## Mo2WZr3N6 in P3m1, at 5 GPa
DFT-r2SCAN results
average volume per atom: 11.0 A^3/atom

## Ir3PtGeSi3 in Pm, +2.4% uniaxial strain along [010]
DFT-PBEsol results
average volume per atom: 14.7 A^3/atom

## cinnabar (HgS) in P3221
PBE+D3 results
CBM effective mass: 0.73 m₀
lab value: HgS (β, F-43m): electron mass = 0.028 m_e

## AlAs, +2.4% uniaxial strain along [001], other dimensions held
PBE0@PBE results
calculated E_g: 2.74 eV
lab value: unstrained AlAs (F-43m): band gap = 2.16 eV (approximate)